First-principles data

amorphous InGaZnO4, O atom (bonded to 1 In, 1 Ga and 2 Zn; 3.68 Å from the defect) at interstitial H (charge +1; as a hydroxyl; nearest metals Zn at 2.2 Å, Zn at 2.4 Å, Zn at 2.7 Å, In at 2.7 Å and In at 2.9 Å) | HSE06 on r2SCAN geometries (remark: such values missed their lab check; a learned potential made the glass) | ¹⁷O NMR quadrupolar coupling parameter C_Q 1.26 MHz